Simulation summary

According to DFT (r2SCAN), Fe7Zn in P4/mmm has a density ρ of 7.92 g/cm³, an E_compound − E_competing phases of 19 meV atom⁻¹, a cohesive energy of the solid of 4.25 eV/atom and a density of states at the Fermi energy of 0.63 per eV per atom.
At the DFT (r2SCAN) level, Co2Al in P-3m1, #164 shows a density ρ of 7.00 g/cm³, an E_compound − E_competing phases of 36 meV atom⁻¹, a cohesive energy of the solid of 4.67 eV/atom and a density of states at the Fermi energy of 0.43 per eV per atom.
According to r2SCAN+U, Ni2Mo3O8 in P6_3mc, #186 has a density ρ of 6.23 g/cm³ and an E_compound − E_competing phases of 127 meV atom⁻¹.
According to DFT (r2SCAN), SrCa3O4 in Pm-3m, #221 has a density ρ of 3.84 g/cm³, an E_compound − E_competing phases of 45 meV atom⁻¹ and a cohesive energy of the solid of 5.54 eV/atom.
According to DFT (r2SCAN), CaIn2Cl4 in Pbam, #55 has a density ρ of 3.16 g/cm³, an E_compound − E_competing phases of 4 meV atom⁻¹ and a cohesive energy of the solid of 3.45 eV/atom.
According to DFT (r2SCAN), Ba3SrO4 in Pm-3m, #221 has a density ρ of 5.74 g/cm³, an E_compound − E_competing phases of 36 meV atom⁻¹ and a cohesive energy of the solid of 5.19 eV/atom.
At the DFT (r2SCAN) level, Cu2BeSnTe4 in I-4 shows a density ρ of 5.83 g/cm³ and an E_compound − E_competing phases of 14 meV atom⁻¹.
According to DFT (PBEsol), Mo2Ni3Ge in P6_3/mmc, #194 has a density ρ of 9.97 g/cm³, an E_compound − E_competing phases of -4 meV atom⁻¹ and a density of states at the Fermi energy of 1.09 per eV per atom.
At the DFT (r2SCAN) level, MnSn2 in I4/mcm, #140 shows a density ρ of 7.68 g/cm³, a cohesive energy of the solid of 3.23 eV/atom and a density of states at the Fermi energy of 0.36 per eV per atom.
At the DFT (r2SCAN) level, Ta3MnB3 in Cmcm shows a density ρ of 13.27 g/cm³, an E_compound − E_competing phases of 32 meV atom⁻¹, a cohesive energy of the solid of 7.25 eV/atom and a density of states at the Fermi energy of 0.29 per eV per atom.
According to DFT (r2SCAN), Ba2CrO4 in P2_1/c, #14 has a density ρ of 5.45 g/cm³, an E_compound − E_competing phases of -26 meV atom⁻¹ and a cohesive energy of the solid of 5.49 eV/atom.
At the r2SCAN+rVV10 level, CuZn2GaS4 in I-42m, #121 shows a density ρ of 4.32 g/cm³, an E_compound − E_competing phases of 3 meV atom⁻¹ and a cohesive energy of the solid of 3.69 eV/atom.
In experiments on BaFe2O4 (Cmc21), the density is 4.806 g/cm³ (orthorhombic, X-ray density, XRD Rietveld refinement). According to DFT (r2SCAN), BaFe2O4 in Cmc2_1, #36 has a density ρ of 4.83 g/cm³, an E_compound − E_competing phases of -45 meV atom⁻¹ and a cohesive energy of the solid of 5.43 eV/atom.
At the DFT (r2SCAN) level, Ti2Cu3 in I4/mmm, #139 shows a density ρ of 6.97 g/cm³, an E_compound − E_competing phases of 40 meV atom⁻¹, a cohesive energy of the solid of 4.31 eV/atom and a density of states at the Fermi energy of 0.53 per eV per atom.
At the rev-vdW-DF2 level, SrSb2 in P2_1/m, #11 shows a density ρ of 5.83 g/cm³, an E_compound − E_competing phases of -18 meV atom⁻¹ and a density of states at the Fermi energy of 0.17 per eV per atom.
According to r2SCAN+U, CoGa2O4 in P4_122, #91 has a density ρ of 6.07 g/cm³ and an E_compound − E_competing phases of 14 meV atom⁻¹.
At the DFT (r2SCAN) level, Tl2MoCl6 in I4/mmm, #139 shows a density ρ of 4.89 g/cm³, an E_compound − E_competing phases of -47 meV atom⁻¹ and a cohesive energy of the solid of 3.18 eV/atom.
At the DFT (r2SCAN) level, CsCl-type YIr shows a density ρ of 11.70 g/cm³, an E_compound − E_competing phases of 0 meV atom⁻¹, a cohesive energy of the solid of 6.48 eV/atom and a density of states at the Fermi energy of 0.25 per eV per atom.
When MgGeP2 (sphalerite, F-43m) is measured, the density is 2.92 g/cm³ (298 K, X-ray). At the DFT (r2SCAN) level, MgGeP2 in I-42d shows a density ρ of 2.99 g/cm³, an E_compound − E_competing phases of 4 meV atom⁻¹ and a cohesive energy of the solid of 3.49 eV/atom.
According to DFT (r2SCAN), TbMnGe in Pnma, #62 has a density ρ of 7.90 g/cm³, an E_compound − E_competing phases of 0 meV atom⁻¹ and a density of states at the Fermi energy of 0.51 per eV per atom.
At the DFT (r2SCAN) level, HfTiZnN in Cmcm shows a density ρ of 9.05 g/cm³, an E_compound − E_competing phases of 131 meV atom⁻¹, a cohesive energy of the solid of 5.38 eV/atom and a density of states at the Fermi energy of 0.53 per eV per atom.
According to DFT (r2SCAN), Ca2ScNbO6 in P21/c has a density ρ of 4.28 g/cm³, an E_compound − E_competing phases of -24 meV atom⁻¹ and a cohesive energy of the solid of 6.58 eV/atom.
At the DFT (r2SCAN) level, Ti4AlC3 in P6_3/mmc, #194 shows a density ρ of 4.38 g/cm³, an E_compound − E_competing phases of -2 meV atom⁻¹, a cohesive energy of the solid of 6.56 eV/atom and a density of states at the Fermi energy of 0.23 per eV per atom.
According to DFT (r2SCAN), BiTi8O7 in Cmmm, #65 has a density ρ of 5.89 g/cm³, an E_compound − E_competing phases of 28 meV atom⁻¹, a cohesive energy of the solid of 6.18 eV/atom and a density of states at the Fermi energy of 0.43 per eV per atom.
At the DFT (r2SCAN) level, GaVO4 in P2/c, #13 shows a density ρ of 5.31 g/cm³, an E_compound − E_competing phases of 40 meV atom⁻¹ and a cohesive energy of the solid of 5.44 eV/atom.
At the r2SCAN+U level, pyrochlore Lu2Mn2O7 shows a density ρ of 8.04 g/cm³ and an E_compound − E_competing phases of -66 meV atom⁻¹.
Measurements on LiInS2 (orthorhombic, Pna21) find a density of 3.54 g/cm³. According to r2SCAN+rVV10, chalcopyrite LiInS2 in I-42d (no spin) has a density ρ of 3.44 g/cm³ and a cohesive energy of the solid of 3.73 eV/atom.
At the DFT (r2SCAN) level, CaSbF5 in Pbcm shows a density ρ of 4.41 g/cm³, an E_compound − E_competing phases of 12 meV atom⁻¹ and a cohesive energy of the solid of 4.51 eV/atom.
At the DFT (r2SCAN) level, Mn5Co3 in P4/mmm, #123 shows a density ρ of 7.65 g/cm³, an E_compound − E_competing phases of 27 meV atom⁻¹, a cohesive energy of the solid of 3.98 eV/atom and a density of states at the Fermi energy of 0.55 per eV per atom.
According to r2SCAN+rVV10, Cd2Ge2As3P in C2, #5 has a density ρ of 5.37 g/cm³, an E_compound − E_competing phases of 2 meV atom⁻¹ and a cohesive energy of the solid of 3.08 eV/atom.
According to r2SCAN+U, CuFe2V3O12 in P-1, #2 has a density ρ of 3.71 g/cm³ and an E_compound − E_competing phases of 48 meV atom⁻¹.
According to r2SCAN+U, AgWO4 in P-1 has a density ρ of 7.69 g/cm³ and an E_compound − E_competing phases of 23 meV atom⁻¹.